Computed values

compound	theory	remark	harmonic heat capacity (500 K) [J/(g K)]	harmonic heat capacity (600 K) [J/(g K)]
melt-quenched amorphous Si20.8Ca13.5La4.2O61.5	r2SCAN+rVV10	a learned potential made the glass	0.780	0.818
melt-quenched amorphous Ti18.5Al17.8O63.7	r2SCAN+rVV10	a learned potential made the glass	0.895	0.936